Computed values

An O atom (bonded to 1 In, 1 Ga and 1 Zn; 3.55 Å from the defect) at an O vacancy (charge 0; the missing O was bonded to 1 In, 1 Ga and 1 Zn; nearest metals Ga at 1.5 Å, Zn at 1.7 Å, In at 2.3 Å, Zn at 3.0 Å and Zn at 3.2 Å) in a-InGaZnO₄ at a low density of 5.24 g/cm³ was studied in r2SCAN (remark: not checked against measurements; a learned potential made the glass; the structure isn't a minimum in HSE06; with the core hole its sign may differ), where its O 1s XPS binding energy shift (initial-state approximation) referenced to the mean of all O sites in the defect-free film equals -0.55 eV and its initial-state O 1s core-level binding energy shift relative to the same atom in the defect-free structure equals 0.15 eV.